## UBiTe in P4/nmm, neutral U vacancy (V(U)), cell size N_atoms = 24
HSE06 hybrid DFT results
M_tot per cell: 17.58 μ_B
maximum local spin moment: 2.658 μ_B

## (100) SrFeB surface in P4/nmm, 7.4 Å thick
DFT (PBEsol) results
density of states within about 0.2 eV of the Fermi energy: 0.804 states/eV per atom
spin polarization near the Fermi level: -36.91 %
maximum local spin moment: 0.670 μ_B